Q: What does r2SCAN give for TiCoBi [F-43m]?
A: The enthalpy of formation is -0.3 eV/atom.

Task: estimate the r2SCAN result for SrFe2OSe2 [Pmmn].
Answer: enthalpy of formation -1.4 eV/atom

Q: What does r2SCAN give for HfMnNi4 [F-43m]?
A: The enthalpy of formation is -0.4 eV/atom.

Task: estimate the r²SCAN+U result for SmCrTeO6 [P-31c].
Answer: enthalpy of formation -2.4 eV/atom